DFT results

PBEsol predicts that the (11-20) Si$_{2}$CGe surface (space group P3m1) (5.2-Å-thick slab) has an E$_{vac}$ − E$_{F}$ of 4.74 eV.